DFT results

Task: estimate the r2SCAN with HSE06 band edges result for La at the Ca position (La$_{\mathrm{Ca}}$) in Ca1 Cu1 P1 (space group P6$_3$/mmc).
Answer: trap level E$_t$ − E$_v$ (0/+) 0.24 eV and trap depth E$_c$ − E$_t$ (0/+) 0.17 eV